Simulation summary

HSE06 predicts that triclinic Ag4Zn2SnSiO8 (P1) has a volume of 14.2 Å³ per atom. PBEsol gives rhombohedral Ni2AuSn4 (R-3m) (P = 16 GPa) a calculated band gap of 0.00 eV. rVV10 predicts that monoclinic C7H5As (Pc) has a mean electron effective mass of 1.81 electron masses. PET-OMat-S (machine-learned potential) gives FeRu4CoAl6 (Amm2) (remark: not the ground state) a volume of 13.1 Å³ per atom. r2SCAN gives monoclinic Ru3CoCu6Al2 (Cm) (remark: doubtful) a volume of 12.4 Å³ per atom. PBEsol gives U2BiN2 (I4/mmm) (+1.6% biaxial strain in the (001) plane) a lattice constant a of 3.915 Å, a lattice constant c of 12.12 Å, a density of 12.75 g/cm³, a mean distance to the nearest neighbour of 2.470 Å, a shortest distance from N to its first shell of neighbours of 2.243 Å and a longest distance from N to its first shell of neighbours of 2.243 Å. Experimentally, unstrained U2BiN2 ((Na,Bi)2O2Cl type, I4/mmm) has a = 3.929, c = 12.548 Å. HSE06 gives tetragonal YZrGe (I4/mmm) a calculated band gap of 0.00 eV. r2SCAN+D4 gives rhombohedral CB4Cl6O (R3m) (P = 0.5 GPa) a calculated band gap of 4.46 eV.